Calculated properties

MgAuAl<sub>4</sub> [C2/m]
functional: TASK
calculated E<sub>gap</sub>: 0.00 eV

1T-MnSe<sub>2</sub>
functional: HISS
calculated E<sub>gap</sub>: 0.00 eV

YMn2Ga2C (yttrium manganese gallium carbide) [#123]
functional: r²SCAN
calculated E<sub>gap</sub>: 0.00 eV

SnBi4S7 [P-3m1], +2.4% uniaxial strain along [11-20]
functional: LDA (VWN)
calculated E<sub>gap</sub>: 0.38 eV

Sr<sub>3</sub>Ag<sub>2</sub>PdZn<sub>3</sub>Ga<sub>3</sub> [Cm]
functional: GGA-PBEsol
remark: doubtful: it relaxed to a cell whose proportions differ from the given one's by over 8%
calculated E<sub>gap</sub>: 0.00 eV

MgCa2F6 [P-31m], +3% uniaxial strain along [0001]
functional: GLLB-SC
remark: doubtful: the differences between the cells may be largely numerical noise or rounding
calculated E<sub>gap</sub>: 12.72 eV

CsCl-type IrAl, -2.25% [001] uniaxial strain, lateral dimensions fixed
functional: r²SCAN
calculated E<sub>gap</sub>: 0.00 eV

Hf<sub>3</sub>S<sub>3</sub>SeTe<sub>2</sub> [P31m], +1.12% [11-20]/[0001] shear strain
functional: rVV10
calculated E<sub>gap</sub>: 0.17 eV

WTa [Fd-3m]
functional: MS-B86bl
calculated E<sub>gap</sub>: 0.00 eV

RbBiO<sub>2</sub> [C2/c]
functional: revM06
calculated E<sub>gap</sub>: 4.78 eV

CsYCdCl<sub>6</sub> [P312], in the unit cell of CsYCdBr<sub>6</sub>
functional: HSE
calculated E<sub>gap</sub>: 5.20 eV

MgThN2 [Pmmn]
functional: GGA-PBEsol
calculated E<sub>gap</sub>: 0.95 eV

K<sub>2</sub>PbSeTe [P2<sub>1</sub>/m]
functional: rev-vdW-DF2
calculated E<sub>gap</sub>: 1.04 eV

Ca<sub>6</sub>HfSe<sub>7</sub>S [I4mm]
functional: AK13
calculated E<sub>gap</sub>: 2.92 eV

C15 NbCr<sub>2</sub>
functional: N12-SX
calculated E<sub>gap</sub>: 0.00 eV

SrScGa<sub>2</sub> [Amm2]
functional: optB88-vdW
calculated E<sub>gap</sub>: 0.00 eV

1T-HfS2 [P-3m1], at 8 GPa
functional: MN12-SX
calculated E<sub>gap</sub>: 1.19 eV
measured: HfS2 (P-3m1) at ambient pressure: band gap 1.9 eV

wurtzite MgTe [P6<sub>3</sub>mc], (0001) plane strained biaxially by +0.75%
functional: HSE
calculated E<sub>gap</sub>: 3.21 eV
measured: unstrained MgTe (β, wurtzite, P63mc): band gap 3.49 eV (direct)

YAgOS [R-3m]
functional: GGA-PBEsol
calculated E<sub>gap</sub>: 1.06 eV

Al<sub>2</sub>NP [Pmn2<sub>1</sub>], (001) plane strained biaxially by -1.5%
functional: evGW0@r2SCAN
calculated E<sub>gap</sub>: 1.50 eV

Ru<sub>2</sub>IrNi<sub>2</sub>Al<sub>5</sub> [P4mm], [100] axis strained uniaxially by +3%
functional: GGA-PBEsol
calculated E<sub>gap</sub>: 0.00 eV

hexagonal La2O3 [P-3m1]
functional: evGW0@r2SCAN
calculated E<sub>gap</sub>: 5.72 eV
measured: band gap 6.0 eV (approximate)

RuRh<sub>4</sub>Ga<sub>5</sub> [P4/mmm]
functional: optB88-vdW
calculated E<sub>gap</sub>: 0.00 eV

Mg3Cd2O5 [R-3m], on the lattice of Mg3Zn2O5
functional: HSE
calculated E<sub>gap</sub>: 4.00 eV